Calculated properties

ordered Cd0.2Hg0.8Se0.6Te0.4 (Imm2), under biaxial strain of -0.8% in the (001) plane; PET-OMat-S (machine-learned potential) (remark: without LO-TO splitting); highest zone-center phonon frequency 159 cm⁻¹